Computed values

[r2SCAN] rhombohedral Sc2CoZn3 [R-3m]: average Sc Bader charge = 1.46 e, average Co Bader charge = -0.89 e, average Zn Bader charge = -0.68 e
[r2SCAN+rVV10] tetragonal AgAu2GaTe4 [I-42m]: distance between the nearest gallium and tellurium atoms = 2.63 angstrom, distance between the nearest gold and tellurium atoms = 2.69 angstrom, distance between the nearest silver and tellurium atoms = 2.72 angstrom
[r2SCAN] Co3Rh [Pmm2]: volume = 11.8 Å³/atom
[r2SCAN] Ca2Au3ZnGa4 [P-4m2]: average atomic basin volume of calcium from Bader analysis = 14.4 Å^3, average atomic basin volume of gold from Bader analysis = 27.6 Å^3, average atomic basin volume of zinc from Bader analysis = 17.3 Å^3, average atomic basin volume of gallium from Bader analysis = 17.5 Å^3
[r2SCAN] hexagonal CaCo3Rh3As4 [P-6m2]: distance between the nearest rhodium and arsenic atoms = 2.44 angstrom, distance between the nearest cobalt and arsenic atoms = 2.48 angstrom, distance between the nearest calcium and arsenic atoms = 2.99 angstrom
[r2SCAN] Mg3Rh3Ga2B [P-62m]: ρ × λ (worst axis) = 34.4 ×10⁻¹⁶ Ω m²
[r2SCAN] trigonal SrIrSbO6 [P-31c]: B/G = 2.33, longitudinal speed of sound = 5.00 km s⁻¹, transverse elastic wave velocity vt = 2.61 km s⁻¹, mean sound speed = 2.92 km s⁻¹, Debye temperature TD = 358 K, κ_min = 0.96 W/mK
[r2SCAN] orthorhombic WNiRh2 [Pmmn]: average W Bader charge = 1.06 e, average Ni Bader charge = -0.08 e, average Rh Bader charge = -0.49 e